Simulation summary

Formula	Symmetry	Functional	Result
C14H16N6O4	P21	r²SCAN+rVV10 shifted to the HSE06 gap	energy at which direct absorption first reaches 1 per micrometre 5.10 eV; theoretical absorption onset relative to the band gap 0.29 eV; energy at which direct absorption first reaches 10 per micrometre 5.72 eV; direct optical absorption coefficient α at λ = 589 nm 0.00 per μm; limiting efficiency of a 0.5-micrometre-thick solar cell based on the direct absorption spectrum 0.0 %
C10H6N2O6Re2	#11	r²SCAN+rVV10	average Bader charge of Re 1.35 e; average Bader charge of C 0.64 e; average Bader charge of O -1.21 e; average Bader charge of N -0.80 e; average Bader charge of H -0.04 e